* platinum silicide (PtSi) in I4/mcm, (100) surface plane, 8.2 Å film: AM05 (remark: doubtful: it includes the strain energy of another functional's geometry) surface energy 1.31 J/m²
* Hg$_2$MgTe$_3$ (010) surface in Imm2, 6.9 Å film: PET-MAD-S 1.6+D3(BJ) (machine-learned potential) surface energy 0.32 J/m²
* ScYN$_2$ (001) surface in I4$_1$/amd, 9.3 Å film: HISS (remark: doubtful: it includes the strain energy of another functional's geometry) surface energy 1.22 J/m²
* Mo$_4$Ta$_5$ (110) surface in I4/mmm, 20.4 Å film: MACE-MPA-0 (machine-learned potential) surface energy 2.70 J/m²
* SnZnCo (100) surface in Ama2, 10.3 Å film: r²SCAN+rVV10 surface energy 1.43 J/m²
* rhombohedral barium bismuthate (11$\bar{2}$0) surface in R$\bar{3}$, 6.2 Å film: HSEsol (remark: doubtful: it includes the strain energy of another functional's geometry) surface energy 0.68 J/m²
* Mn2Au3Al in P4mm, (110) surface, 7.1 Å film: MACE-MPA-0 (machine-learned potential) surface energy 0.76 J/m²
* Cu$_3$Ag$_2$Co (10$\bar{1}$0) surface in P$\bar{3}$m1, 9.2 Å film: PET-OMat-S (machine-learned potential) surface energy 1.02 J/m²
* NbZr$_3$C$_2$N$_2$ (11$\bar{2}$0) surface in R$\bar{3}$m, 8.1 Å film: r²SCAN+SOC (remark: doubtful: it includes the strain energy of another functional's geometry) surface energy 3.07 J/m²
* EuPdGe3 in I4mm, (100) surface, 4.4 Å film: HISS (remark: doubtful: it includes the strain energy of another functional's geometry) surface energy 0.81 J/m²
* AlPdRhZr (100) surface in I$\bar{4}$m2, 4.1 Å film: SCAN+rVV10 (remark: doubtful: it includes the strain energy of another functional's geometry) surface energy 1.91 J/m²
* InAuMg (110) surface in F$\bar{4}$3m, 4.5 Å film: PBEsol surface energy 0.86 J/m²
* Pt$_5$Co (10$\bar{1}$0) surface in P$\bar{6}$2m, 4.1 Å film: r2SCAN surface energy 2.06 J/m²
* Ag$_2$GeSbS$_4$ (110) surface in Pmn2$_1$, 10.3 Å film: HSE06 (remark: doubtful: it includes the strain energy of another functional's geometry) surface energy -0.15 J/m²
* CoNbP (010) surface in Pnma, 3.6 Å film: HISS (remark: doubtful: it includes the strain energy of another functional's geometry) surface energy 2.75 J/m²
* MgYGe in I4/mmm, (001) surface, 15.1 Å film: r2SCAN surface energy 0.93 J/m²
* Cu$_5$Rh (101) surface in P4/mmm, 10.0 Å film: r²SCAN+SOC (remark: doubtful: it includes the strain energy of another functional's geometry) surface energy 1.85 J/m²
* VIr2 in I41/amd, (101) surface, 3.7 Å film: vdW-DF2 (remark: doubtful: it includes the strain energy of another functional's geometry) surface energy 2.21 J/m²
* PdBaO$_3$ (11$\bar{2}$0) surface in P6$_3$mc, 5.7 Å film: PBEsol surface energy 0.70 J/m²
* Pd$_3$Pt$_2$Fe$_4$ (100) surface in C2/m, 8.0 Å film: PET-OMat-S (machine-learned potential) surface energy 1.96 J/m²
* Zn$_3$MgSe$_3$Te (11$\bar{2}$0) surface in R3m, 8.2 Å film: PBEsol surface energy 0.37 J/m²
* Al$_5$Ag$_4$ (100) surface in P$\bar{1}$, 16.1 Å film: EAM (force field) surface energy 1.15 J/m²
* Si$_4$CGe$_3$ (100) surface in I$\bar{4}$2m, 10.5 Å film: HSE06 (remark: doubtful: it includes the strain energy of another functional's geometry) surface energy 1.52 J/m²
* RuMo$_2$Nb$_3$ (010) surface in Cmmm, 6.7 Å film: HSE06 (remark: doubtful: it includes the strain energy of another functional's geometry) surface energy 2.92 J/m²
* PdPt$_8$ (110) surface in I4/mmm, 5.9 Å film: BEEF-vdW (remark: doubtful: it includes the strain energy of another functional's geometry) surface energy 1.81 J/m²
* SnCu$_2$Pd$_2$ (100) surface in C2/m, 12.6 Å film: optB88-vdW (remark: doubtful: it includes the strain energy of another functional's geometry) surface energy 1.05 J/m²
* Sr2In2O5 in C2/m, (100) surface, 19.2 Å film: PBEsol surface energy 0.61 J/m²
* Ni$_3$Ti$_5$ (110) surface in P4/mmm, 6.3 Å film: LDA (remark: doubtful: it includes the strain energy of another functional's geometry) surface energy 2.22 J/m²
* Cd$_3$O$_2$Cl$_2$ (001) surface in P2$_1$/c, 11.9 Å film: LDA (remark: doubtful: it includes the strain energy of another functional's geometry) surface energy 0.88 J/m²
* full-Heusler HfNi2Sn in Fm-3m, (110) surface, 8.8 Å film: SevenNet-0 (machine-learned potential) surface energy 0.90 J/m²
* tetragonal gadolinium niobate (001) surface, 5.5 Å film: PBEsol+SOC surface energy 0.84 J/m²
* GeSb$_2$Se$_2$Te$_2$ (10$\bar{1}$1) surface in R$\bar{3}$m, 7.1 Å film: PBEsol surface energy 0.30 J/m²